Simulation summary

Ca and Zr co-doped wurtzite GaN (16.7% and 16.7% of cation sites, respectively), (0001) film at -2% biaxial strain, one quasi-random Ga32Ca8Zr8N48 cell
functional: GGA-PBEsol
remark: not checked against measurements
thickness-extensional coupling factor squared, k_t²: 2.5 %